Computed values

With LAK on r2SCAN geometries, we obtain for V-doped ZnO (P63mc, 2.78% of Zn sites substituted, 1.2×10²¹ cm⁻³) (periodic array of neutral dopants, at the undoped r2SCAN lattice, no spin-orbit coupling) (remark: not checked against measurements) a mean energy of the minority-spin V d level in the conduction band (above the valence band edge) of 4.78 eV, a bottom of the minority-spin V d level in the conduction band (above the valence band edge) of 4.32 eV, a top of the minority-spin V d level in the conduction band (above the valence band edge) of 5.35 eV, a filling of the minority-spin V d level in the conduction band of 0.0 % and a share on V of the minority-spin V d level in the conduction band of 66 %.
With binary-encounter-Bethe (BEB) theory on G0W0 levels//ωB97X-D3(BJ), we obtain for gaseous BCl2(PH3) (name: dichloro(phosphine)boron) (remark: not checked against measurements) an electron-impact ionization rate coefficient (Maxwellian electrons, kT = 2 eV) of 8.8e-16 m³/s, an electron-impact ionization rate coefficient (Maxwellian electrons, kT = 3 eV) of 4.9e-15 m³/s, an electron-impact ionization rate coefficient (Maxwellian electrons, kT = 5 eV) of 2.5e-14 m³/s and an electron-impact ionization rate coefficient (Maxwellian electrons, kT = 10 eV) of 1.1e-13 m³/s.
With HSE06 on r2SCAN geometries, we obtain for an O atom (bonded to 4 In at 2.10 to 2.27 Å) in amorphous InGaO_x (In/Ga = 2/1) (defect-free, quenched sample 8) (remark: such values missed their lab check; a learned potential made the glass) a quadrupole coupling C_Q of ¹⁷O of -1.89 MHz.
With optB88-vdW//rev-vdW-DF2, we obtain for MoO2(acac)2 adsorbed on Mo(110) precovered with 4.6 O per nm² (1.75 nm² cell, acac: acetylacetonate) (remark: the same calculation in rev-vdW-DF2 missed its lab check on clean surfaces; an adsorbed state may be short-lived) a change in adsorption energy from the clean surface (positive if weaker) of 0.48 eV.
Calculations on a PbZr0.5Ti0.5O3(001) thin-film capacitor (polar tetragonal P4mm phase) with O-terminated RuO2(101) electrodes at zero bias (short circuit) (11 cation planes thick, ending in (Zr,Ti)O2, ordered alloy, rutile RuO2 strained to fit the film, abrupt single-domain model) with RPBE on r2SCAN+rVV10 geometries (remark: the same calculation in HSE06 missed its lab check; the electrode is strained by up to 5.5%; an electrode reconstructed; sensitive to spin) yield an electron barrier (interface that the polarization points away from) of 2.03 eV, an electron barrier (interface that the polarization points toward) of 0.95 eV, a hole barrier (interface that the polarization points away from) of 0.49 eV and a hole barrier (interface that the polarization points toward) of 1.58 eV.
Calculations on an N atom (bonded to 2 N, and to Hf of the surface) of intact adsorbed benzotriazole on fluorinated monoclinic HfO2(-111), with 18.3 F per nm² (coverage 0.76 per nm²) with r2SCAN on r2SCAN+rVV10 geometries (remark: the surface is metastable, as it has a lower form; a bond of the surface opens) yield a Bader charge of N (ground state) of -0.12 e, a Bader charge of N (with the core hole, counting its charge) of -0.42 e and an adsorbate's gain of Bader electrons with the core hole (which overstates the charge transfer) of 0.16.
With r2SCAN+rVV10, we obtain for cubic zinc-blende ZnO with 16.7% of the cations substituted by Li and 16.7% by In (stress-free, one quasi-random Zn32Li8In8O48 cell) a mean Bader charge of Zn of 1.27 e, a mean Bader charge of In of 1.81 e, a mean Bader charge of Li of 0.89 e and a mean Bader charge of O of -1.30 e.
Calculations on tin interstitial migration in tungsten semicarbide (P-31m) with optB86b-vdW on r2SCAN geometries (remark: not checked against measurements; a lower, disordered structure isn't counted) yield a migration barrier (within the (001) plane) of 0.93 eV, a migration barrier (in all three dimensions) of 2.44 eV and a solution energy at the highest saddle (against bulk Sn) of 8.78 eV.
With RPBE//rev-vdW-DF2, we obtain for the reaction cyclo[CH2CH2CH2CH2CH2]* → cyclo[CH2CH2CH2CH2CH]* + H* on Al/Cu-terminated θ-CuAl2(101) (remark: not checked against measurements) a reaction energy (each species adsorbed separately) of 0.50 eV.
With HSE06 on r2SCAN+rVV10 geometries, we obtain for layered hexagonal phase of GaN containing calcium at 8.33% and silicon at 8.33% of the cation sites, constrained to stay flat (clamped to the wurtzite phase's (0001) plane at +2% biaxial strain, one quasi-random Ga40Ca4Si4N48 cell) (remark: not checked against measurements) a highest filled level relative to the wurtzite film's (aligned at the anions) of 0.34 eV and a lowest empty level relative to the wurtzite film's (aligned at the anions) of 0.28 eV.
With a collision-limit estimate on ωB97M-V//PBE0-D3(BJ), we obtain for the gas-phase reaction AlCl3(py) → AlCl3 + pyridine (py: pyridine) (remark: not checked against measurements) a log10 of an upper bound on the high-pressure rate constant in s⁻¹ (200 °C) of -0.4 and a log10 of an upper bound on the high-pressure rate constant in s⁻¹ (300 °C) of 2.9.
Calculations on the gas-phase formation of MoH2(O)2 and HCl from MoH(O)2Cl and H2 by protonolysis with collision-limit rate theory on CCSD(T)//ωB97X-D3(BJ) (remark: the same calculation in ωB97M-V missed its lab check on rates; no saddle was found, and the real rate may be far lower) yield a log10 of an upper bound on the rate constant in cm³ molecule⁻¹ s⁻¹ (100 °C, high-pressure limit) of -28.4, a log10 of an upper bound on the rate constant in cm³ molecule⁻¹ s⁻¹ (200 °C, high-pressure limit) of -24.2, a log10 of an upper bound on the rate constant in cm³ molecule⁻¹ s⁻¹ (300 °C, high-pressure limit) of -21.5 and a log10 of an upper bound on the rate constant in cm³ molecule⁻¹ s⁻¹ (400 °C, high-pressure limit) of -19.5.
Calculations on the gas-phase protolysis Al(OH)Cl2 + H2O → Al(OH)2Cl + HCl with collision-limit rate theory on PW6B95-D3(BJ)//ωB97X-D3(BJ) (remark: the same calculation in ωB97M-V missed its lab check on rates; no saddle was found, and the real rate may be far lower) yield a log10 of an upper bound on the rate constant in cm³ molecule⁻¹ s⁻¹ (100 °C, high-pressure limit) of -12.3, a log10 of an upper bound on the rate constant in cm³ molecule⁻¹ s⁻¹ (200 °C, high-pressure limit) of -11.7, a log10 of an upper bound on the rate constant in cm³ molecule⁻¹ s⁻¹ (300 °C, high-pressure limit) of -11.3 and a log10 of an upper bound on the rate constant in cm³ molecule⁻¹ s⁻¹ (400 °C, high-pressure limit) of -11.0.
Calculations on an O atom (bonded to 3 In and 1 Zn; 3.84 Å from the defect) at interstitial H (charge +1; as a hydroxyl; nearest metals In at 2.5 Å, Zn at 2.5 Å, In at 2.6 Å, In at 2.8 Å and In at 3.0 Å) in non-crystalline In–Ga–Zn oxide with [In]:[Ga]:[Zn] = 4:1:1 with r²SCAN (remark: such values missed their lab check; a learned potential made the glass; the sign means little, as η is near 1) yield a quadrupole coupling C_Q of ¹⁷O of 2.53 MHz and a field-gradient asymmetry η of 0.98.
Calculations on the C vacancy at the 90° Shockley partial dislocation in carbon (Fd-3m) (Burgers vector 1/6⟨112⟩, line along ⟨110⟩, glide plane (111), core structure: glide set, with the double-period reconstruction, one defect per 10.1 Å of line) with r²SCAN (remark: this method missed its lab check in Si) yield a binding energy to the dislocation (positive if they attract, Fermi level at mid-gap, charge 0 at the core and -1 in the bulk) of 2.75 eV, a binding energy to the dislocation (positive if they attract, charge +1) of 2.71 eV, a binding energy to the dislocation (positive if they attract, charge 0) of 3.13 eV, a binding energy to the dislocation (positive if they attract, charge -1) of 2.64 eV and a binding energy to the dislocation (positive if they attract, charge -2) of 3.34 eV.
With dielectric-dependent range-separated hybrid r2SCAN, we obtain for Nb on W's site beside C on S's site in free-standing monolayer 2H-WS2 a most stable charge with Fermi level in mid gap of -1 e, a highest stable charge of 1 e and a lowest stable charge of -2 e.
Calculations on gaseous Ni(C2H5)Cl2I with PBE0-D3(BJ)//ωB97X-D3(BJ) (remark: spin-contaminated; a ground state's spin is unsure; a species has a lower, rearranged form) yield an energy of the singlet relative to the triplet of 2.9 kJ/mol.
With r2SCAN+rVV10, we obtain for the reaction O(surface) + 2 HCl(g) → 2 Cl(surface) + H2O(g) on reorganized form of the bare monoclinic ZrO2 (001) facet after removal of 0.9 O/nm² and addition of 2 Cl in place of each (1.07 nm² cell) (remark: not checked against measurements) a mean reaction energy (from zero up to this coverage) of -3.02 eV.
Calculations on one additional Cl atom incorporated in an amorphous TaC matrix (mean over cells, without zero-point energy) with PBEsol on rescaled r2SCAN geometries (remark: not checked against measurements; a site's energy may be too low, if the glass itself settled; a most stable site has a host atom moved to another place, and a lower one may have been missed; an unconverged hop may be higher; leaves out a cell with no converged saddle; for H in metallic glasses such barriers are mostly above the measured ones; a learned potential made the glass) yield an activation energy of diffusion of 4.11 eV.
Calculations on an O atom (neighbours Zn at 1.95 Å (which has 4 O), In at 2.09 Å (5 O), In at 2.16 Å (6 O), In at 2.32 Å (6 O)) in amorphous In-Zn oxide (In:Zn = 1:3) (defect-free, quenched sample 7, 1 eV broadening, energy scale calibrated to ZnO's measured peak) with r2SCAN with half a core hole (remark: such values missed their lab check; a learned potential made the glass) yield an onset of the O K-edge absorption (where the cross-section reaches 0.25 Mb) of 531.28 eV, a centroid of the O K-edge absorption (over 528 to 548 eV) of 538.67 eV, a peak energy of the O K-edge absorption (1st of 3 peaks) of 534.0 eV, a peak energy of the O K-edge absorption (2nd of 3 peaks) of 536.9 eV and a peak energy of the O K-edge absorption (3rd of 3 peaks) of 539.8 eV.
Calculations on nitrogen interstitial migration in θ-aluminium oxide (C2/m) (path: the lowest for long-range travel along one line, charge -3) with r²SCAN (remark: a rival form or path lies close; not checked against measurements) yield a migration volume (positive if pressure raises the barrier) of -4.4 Å³, a slope of the migration barrier with tensile biaxial strain in the (001) plane of 116 meV/% and a slope of the migration barrier with tensile strain under uniaxial stress along [100] of 146 meV/%.
With r2SCAN+rVV10//rev-vdW-DF2, we obtain for the reaction ScI3* + Al* → ScI2* + AlI* on Al/Sc-terminated Al3Sc(111) precovered with 16.4 Al per nm² (1.16 nm² cell) (remark: the same calculation in rev-vdW-DF2 missed its lab check on clean surfaces' barriers; the surface itself rearranges; the layer rearranges into a lower form than its reference; an adsorbed state may be short-lived; a lower minimum lies just before the saddle) an activation barrier from the separately adsorbed reactants of 0.54 eV.
Calculations on a surface O atom (bonded to H and 2 La, and to Al of the adsorbate; 0.2 Å above the adsorbate-free surface's top heavy atom) beside the adsorbed product of the step O-AlMeCl* + H2O → O-AlCl(OH)* + CH4 (earlier: AlMe2Cl monomer binds at O-H and loses Me as CH4) on hydroxylated hexagonal La2O3(0001), with 10.0 OH per nm² (coverage 0.83 per nm²) with HSE06 ΔSCF on r2SCAN+rVV10 geometries (remark: its lab check passed, but had no case like this; one of several forms of this termination; the surface is metastable, as it has a lower form; the substrate's O line converged slowly; the product may have lower forms; a little less sure, as it converged slowly) yield a core-level O 1s binding-energy shift (relative to the substrate's own line) of 3.70 eV.
Calculations on a Ti atom (in C9H21O3Ti; bonded to 3 O, and to O of the surface) of the adsorbed product of the step O-SiMe3* + Ti(OiPr)4 → O-Ti(OiPr)3* + SiMe3(OiPr) (earlier: SiMe3(NMe2) binds at O-H and loses NMe2 as HNMe2) on α-cristobalite SiO2(101) with 4.9 single silanols per nm² (coverage 0.61 per nm²) with HSE06 ΔSCF on r2SCAN+rVV10 geometries (remark: not checked against measurements; the product may have lower forms; less sure for a transition metal in a compound) yield a core-level Ti 2p3/2 binding-energy shift (relative to Ti bonded to 4 O in gaseous Ti(OiPr)4) of 0.94 eV.
With r2SCAN with half a core hole, we obtain for an O atom (of a hydroxyl; neighbours In at 2.32 Å (which has 6 O), In at 2.34 Å (5 O), In at 2.35 Å (6 O); H at 0.989 Å; 0.99 Å from the defect) at interstitial H (charge +1; as a hydroxyl; nearest metals In at 2.7 Å, Zn at 2.9 Å, In at 3.0 Å, Zn at 3.0 Å and In at 3.0 Å) in amorphous In-Ga-Zn oxide (In:Ga:Zn = 2:2:1) (1 eV broadening, energy scale calibrated to ZnO's measured peak) (remark: such values missed their lab check; a learned potential made the glass; includes a lasting rearrangement of the glass) an onset of the O K-edge absorption (where the cross-section reaches 0.25 Mb) of 532.54 eV, a centroid of the O K-edge absorption (over 528 to 548 eV) of 539.86 eV, a peak energy of the O K-edge absorption (1st of 3 peaks) of 533.6 eV, a peak energy of the O K-edge absorption (2nd of 3 peaks) of 538.3 eV and a peak energy of the O K-edge absorption (3rd of 3 peaks) of 545.8 eV.
With r²SCAN, we obtain for a Ga atom (neighbours O at 1.80, 1.85, 1.88 and 1.90 Å; nearest metal Zn at 3.07 Å; 2.41 Å from the defect) at interstitial H (charge +1; as a hydroxyl; nearest metals Ga at 2.4 Å, Zn at 2.4 Å, Zn at 2.5 Å, Ga at 2.6 Å and Zn at 2.7 Å) in amorphous GaZnO_x (Ga/Zn = 1/5) (remark: not checked against measurements; a learned potential made the glass; without the cell's charged background, about 0.2 eV higher per unit of positive charge; with the core hole its sign may differ) an initial-state Ga 1s binding-energy shift (relative to its element's mean in the defect-free film) of 0.31 eV and an initial-state Ga 1s binding-energy shift (relative to the same atom without the defect) of 0.33 eV.
Calculations on a free-standing (010) slab of polar orthorhombic (Pca21) Hf0.5Zr0.5O2 with 6 cation layers (polar axis c, Hf and Zr in alternate planes, 2×1 cell, bare, doped with 2 La for Hf and 1 O vacancy per 53 Å² cell, dopants in the second cation layer) with r2SCAN on r2SCAN+rVV10 geometries (remark: not checked against measurements; includes a move of the O vacancy to the surface) yield a solution energy (taking up hexagonal La2O3 and giving off monoclinic HfO2) of 0.032 eV per La and a change on doping in the vacuum-level step (face near the dopants minus far face) of -0.72 eV.
Calculations on an O atom (bonded to 3 In and 1 Zn; 3.20 Å from the defect) at an O vacancy holding one H (charge +1; as H on metal; the missing O was bonded to 1 In, 1 Ga and 2 Zn; nearest metals In at 2.0 Å, Zn at 2.1 Å, Zn at 2.3 Å, Ga at 2.5 Å and In at 3.6 Å) in non-crystalline In–Ga–Zn oxide with [In]:[Ga]:[Zn] = 3:2:1 with HSE06 on r2SCAN geometries (remark: such values missed their lab check; a learned potential made the glass; includes a lasting rearrangement of the glass; the sign means little, as η is near 1) yield a quadrupole coupling C_Q of ¹⁷O of 2.54 MHz.
Calculations on the precursor complex in the gas-phase ligand metathesis of BBr(CH2CH3)2 with Zn(C2H5)2 giving B(CH2CH3)3 and Zn(C2H5)Br (singlet) with ωB97X-D3(BJ) yield a Zn-Br distance (bond that the reaction forms) of 3.02 Å and a Zn-Br Mayer bond order (bond that the reaction forms) of 0.10.
Calculations on one additional He atom incorporated in an amorphous Ta36Si14N50 matrix (mean over cells, most stable site half filled in equilibrium with ideal He gas) with RPBE on rescaled r2SCAN geometries (remark: not checked against measurements; a cell of the glass isn't fully settled; the glass itself settled at a site, which makes this unsure; a most stable site has a host atom moved to another place, and a lower one may have been missed; a learned potential made the glass) yield a log10 of the gas pressure in bar (25 °C) of 20.7, a log10 of the gas pressure in bar (100 °C) of 17.7 and a log10 of the gas pressure in bar (400 °C) of 12.4.
With LAK on r2SCAN geometries, we obtain for an O atom (bonded to 3 In and 1 Ga; 3.21 Å from the defect) at an O vacancy (charge +2; the missing O was bonded to 3 In; nearest metals In at 2.4 Å, In at 2.6 Å, In at 2.8 Å, In at 2.8 Å and Ga at 2.9 Å) in amorphous InGaO_x (In/Ga = 3/1) (remark: such values missed their lab check; a learned potential made the glass) a quadrupole coupling C_Q of ¹⁷O of -2.07 MHz.
With r2SCAN+rVV10, we obtain for antipolar orthorhombic (Pbca) HfO2 with La on 12.5% of the cation sites and compensating vacancies on 3.12% of the O sites, with the dopants filling adjacent cation planes in turn, normal to the polar phase's a axis (stress-free, Hf28La4O62 cell) (remark: not checked against measurements) an energy relative to the polar Pca21 phase of -25.6 meV per formula unit.